First-principles data

compound & symmetry & system & functional & remark & formation enthalpy [eV/atom] & experiment \\
\hline
BaSrNiAsO6 & P4/nmm & - & DFT (PBEsol) & - & -1.87 & - \\
monoclinic Ge1 Ni1 Pt1 Si1 & No. 6 & - & AM05 & doubtful: it includes the strain energy of another functional's geometry & -0.54 & - \\
AlB2N3 & P3m1 & - & DFT (r2SCAN) & doubtful: it includes the strain energy of another functional's geometry & -0.72 & - \\
rhombohedral F3 N3 Ni2 Ti2 & No. 146 & - & DFT (PBE) & - & -1.36 & - \\
rhombohedral ordered Mg0.5Zn0.5Te & No. 160 & - & BLYP & - & -0.76 & - \\
orthorhombic Cd1 Sb2 & No. 33 & - & PET-MAD-S 1.6 (machine-learned potential) & - & -0.05 & - \\
trigonal Mo1 Re1 S2 Se2 & No. 156 & - & rev-vdW-DF2 & doubtful: it includes the strain energy of another functional's geometry & -0.54 & - \\
tetragonal ordered ZnS0.8Se0.2 & No. 119 & - & r²SCAN+D3(BJ) & doubtful: it includes the strain energy of another functional's geometry & -0.97 & - \\
tetragonal Ca1 O2 Pd1 & No. 123 & - & DFT (LDA) & - & -2.04 & - \\
cubic CsPbBr3 & - & - & DFT (PBEsol) & - & -1.41 & - \\
KInSn & F-43m & - & DFT (PBE) & - & -0.07 & - \\
tetragonal Al2 Lu1 O6 Sc1 & No. 121 & - & DFT (PBE) & doubtful: it includes the strain energy of another functional's geometry & -3.12 & - \\
wurtzite Si0.5Ge0.5 & - & initial structure: wurtzite & rVV10 & doubtful: it includes the strain energy of another functional's geometry & 0.05 & - \\
rhombohedral Au1 Bi1 Te2 & No. 160 & - & DFT (PBEsol) & - & 0.01 & - \\
Pb2ZrTiO6 & Fm-3m & - & rSCAN & doubtful: it includes the strain energy of another functional's geometry & -2.65 & - \\
orthorhombic Ge2 O6 Sn1 & No. 21 & - & DFT (LDA) & - & -1.69 & - \\
Pt3PdGeSi3 & Pm & - & DFT (r2SCAN) & doubtful: it includes the strain energy of another functional's geometry & -0.60 & - \\
cubic O6 Sn1 Sr2 Zr1 & No. 225 & - & DFT (PBE) & - & -2.73 & - \\
tetragonal Al1 Co2 Nb1 & No. 123 & - & MACE-MPA-0 (machine-learned potential) & - & -0.37 & - \\
Eu2FeO3 & C2/c & - & PBE+U & - & -2.49 & - \\
trigonal ordered InSe0.25S0.75 & No. 156 & - & PET-MAD-S 1.6+D3(BJ) (machine-learned potential) & - & -0.74 & - \\
rhombohedral Au1 C2 N2 Na1 & No. 148 & - & DFT (PBEsol) & - & -0.01 & - \\
SiC & P-6m2 & - & DFT (PBE) & - & 1.03 & SiC (cubic, beta, F-43m): formation enthalpy -0.338 eV/atom (298.15 K) \\
TiWAl2 & P4/mmm & - & BLYP & - & -0.17 & - \\